According to r²SCAN+rVV10, CsSr5N10 [Cmme] has a density of 3.95 g/cm³, an energy above competing phases of 26 meV/atom, a cohesive energy of 4.31 eV/atom and a states at Fermi level of 0.13 per eV per atom.
According to GGA-PBEsol, LiPt2Be [Fm-3m] has a density of 14.72 g/cm³, an energy above competing phases of 22 meV/atom and a states at Fermi level of 0.23 per eV per atom.
At the GGA-PBEsol level, TeO2 [I41/a] shows a density of 5.91 g/cm³ and an energy above competing phases of 34 meV/atom. When TeO2 (paratellurite, P41212) is measured, the density is 5.9 g/cm³ (single crystal, 293 K).
According to r²SCAN+U+rVV10, Rb2La2Ti3O10 [I4/mmm] has a density of 5.44 g/cm³.
According to r2SCAN meta-GGA, RhGe [Pnma] has a density of 9.63 g/cm³, an energy above competing phases of -59 meV/atom, a cohesive energy of 5.21 eV/atom and a states at Fermi level of 0.46 per eV per atom. In experiments on it, the density is 9.7 g/cm³ (experimental, not X-ray).
According to r2SCAN meta-GGA, CsRb3MgF6 [R-3c] has a density of 4.03 g/cm³, an energy above competing phases of 45 meV/atom and a cohesive energy of 4.04 eV/atom.
At the r2SCAN meta-GGA level, Na3TlY4Se2S6 [R-3m] shows a density of 4.13 g/cm³ and a cohesive energy of 4.77 eV/atom.
According to r²SCAN+rVV10, BiZn6IO12 [R-3] has a density of 6.70 g/cm³, an energy above competing phases of 44 meV/atom and a cohesive energy of 3.63 eV/atom.
According to HSE06 hybrid DFT, Pb15PtS32 [C2] (no spin) has a density of 6.23 g/cm³.
According to r2SCAN meta-GGA, La13Nd6O28 [R-3m] has a density of 6.80 g/cm³, an energy above competing phases of 18 meV/atom and a states at Fermi level of 0.05 per eV per atom.
At the r2SCAN meta-GGA level, PdPbBi [P213] shows a density of 11.13 g/cm³, an energy above competing phases of 66 meV/atom, a cohesive energy of 3.21 eV/atom and a states at Fermi level of 0.57 per eV per atom.
According to r2SCAN meta-GGA, LiTiTa3N5 [Pmm2] has a density of 11.09 g/cm³, an energy above competing phases of 57 meV/atom, a cohesive energy of 6.86 eV/atom and a states at Fermi level of 0.24 per eV per atom.
At the GGA-PBEsol level, BaSrScGaSnO3 [P4/nmm] shows a density of 5.70 g/cm³, an energy above competing phases of 37 meV/atom and a states at Fermi level of 0.07 per eV per atom.
At the r2SCAN meta-GGA level, A15 W3Si [Pm-3n] shows a density of 16.22 g/cm³, an energy above competing phases of 64 meV/atom, a cohesive energy of 7.20 eV/atom and a states at Fermi level of 0.38 per eV per atom. In experiments on it, the density is 16.2 g/cm³ (X-ray).
At the r²SCAN+U level, NiMo2O7 [P21212] shows a density of 4.01 g/cm³ and an energy above competing phases of 92 meV/atom.
At the r²SCAN+rVV10 level, CH3NH3InGe2Cl6 [P1] shows a density of 2.61 g/cm³, an energy above competing phases of 84 meV/atom and a cohesive energy of 3.37 eV/atom.
At the HSEsol level, Si16C15N [Cm] shows a density of 3.28 g/cm³ and an energy above competing phases of 63 meV/atom.
According to r²SCAN+U, La2MgNiO6 [R-3] has a density of 6.65 g/cm³ and an energy above competing phases of -9 meV/atom.
At the r2SCAN meta-GGA level, BaCaPd4Si4 [Pmma] shows a density of 6.21 g/cm³, an energy above competing phases of 53 meV/atom, a cohesive energy of 4.66 eV/atom and a states at Fermi level of 0.45 per eV per atom.
According to HSEsol, Cs15NaPd8I16Cl32 [Cm] has a density of 4.27 g/cm³ and an energy above competing phases of 11 meV/atom.
According to r2SCAN meta-GGA, Bi2Zr5O13 [P21/c] has a density of 6.85 g/cm³ and a cohesive energy of 6.59 eV/atom.
According to r2SCAN meta-GGA, Cu2ZnMo2O8 [R3] has a density of 4.49 g/cm³ and a cohesive energy of 4.94 eV/atom.
At the GGA-PBEsol level, TaNiB [Cmcm] shows a density of 12.75 g/cm³, an energy above competing phases of 28 meV/atom and a states at Fermi level of 0.35 per eV per atom.
According to GGA-PBEsol, Ti12NiAl6Si17 [Amm2] has a density of 4.12 g/cm³, an energy above competing phases of 53 meV/atom and a states at Fermi level of 0.46 per eV per atom.
According to r²SCAN+rVV10, CeNi3 [R-3m] has a density of 9.39 g/cm³, an energy above competing phases of 0 meV/atom, a cohesive energy of 5.09 eV/atom and a states at Fermi level of 1.00 per eV per atom.
At the r²SCAN+rVV10 level, Nb3Cl7 [Cmce] shows a density of 3.84 g/cm³, an energy above competing phases of -11 meV/atom and a cohesive energy of 4.55 eV/atom. In the lab, it shows a density of 3.78 g/cm³.
At the SCAN level, Na3InN2 [Ia-3] shows a density of 4.04 g/cm³.
At the r2SCAN meta-GGA level, Th6Pt4Sn3 [I4/mcm] shows a density of 12.38 g/cm³, an energy above competing phases of 53 meV/atom, a cohesive energy of 6.28 eV/atom and a states at Fermi level of 0.72 per eV per atom.
At the r²SCAN+U level, Mg3Ni4MnO8 [I4/mmm] shows a density of 5.41 g/cm³ and an energy above competing phases of 16 meV/atom.
At the r²SCAN+rVV10 level, Ga4BiAs3 [P-43m] shows a density of 6.02 g/cm³, an energy above competing phases of 57 meV/atom, a cohesive energy of 3.26 eV/atom and a states at Fermi level of 0.00 per eV per atom.
According to r2SCAN meta-GGA, W7Ni8Pd9 [Pmmm] has a density of 13.88 g/cm³, a cohesive energy of 5.43 eV/atom and a states at Fermi level of 0.48 per eV per atom.
According to r²SCAN+rVV10, Zr2In2Si3Te [Pmmm] has a density of 6.18 g/cm³, an energy above competing phases of 37 meV/atom, a cohesive energy of 4.86 eV/atom and a states at Fermi level of 0.32 per eV per atom.